rhombohedral perovskite LaAlO3, Rh on the La site; DD-RSH-CAM; minimum Rh–O interatomic distance in charge state +4 1.74 angstrom; distance of the Rh atom from the lattice site, charge +4 0.92 angstrom; minimum Rh–O interatomic distance in charge state +3 1.78 angstrom; distance of the Rh atom from the lattice site, charge +3 0.91 angstrom; minimum Rh–O interatomic distance in charge state +2 1.77 angstrom; distance of the Rh atom from the lattice site, charge +2 0.91 angstrom
macedonite (PbTiO3), Rh on the Pb site; HSE; minimum Rh–O interatomic distance in charge state +1 1.95 angstrom; distance of the Rh atom from the lattice site, charge +1 1.04 angstrom; minimum Rh–O interatomic distance in charge state 0 2.01 angstrom; distance of the Rh atom from the lattice site, charge 0 1.64 angstrom; minimum Rh–O interatomic distance in charge state -1 2.03 angstrom; distance of the Rh atom from the lattice site, charge -1 1.54 angstrom